Calculated properties

fluorinated monoclinic HfO₂(-111) at a coverage of 18.3 F nm⁻², one impact of a neutral 15 eV Ar atom, incident along the normal, aimed at a point 0.1 Å from the highest Hf atom, on a line that passes 0.54 Å from F 1.8 Å above the top and 0.10 Å from Hf at the top, slab at 0 K by r²SCAN molecular dynamics (remark: the total energy wasn't well conserved; one trajectory, not a mean) → maximum O recoil energy in the slab 0.37 eV, maximum Hf recoil energy in the slab 0.73 eV, maximum F recoil energy in the slab 8.23 eV